Simulation summary

Crystal  System  Method  Remark  Phononic thermal conductivity at room temperature with 1 × 10²¹ defects per cubic centimetre [W/m·K]
4H-silicon carbide  vacant Si lattice site, 4H phase, defect on the Si h site, charge state +2, without free-carrier scattering, orientationally averaged  r2SCAN + T-matrix and Boltzmann transport  this method missed its lab check on dopants that give free carriers; the defect's scattering is probably a little low; the change in the bonds probably reaches beyond the atoms calculated; rough, as it's largely extrapolated to long waves; a lower structure may have been missed; this charge state may not be the stable one; sensitive to a small gap between the defect's levels  45.5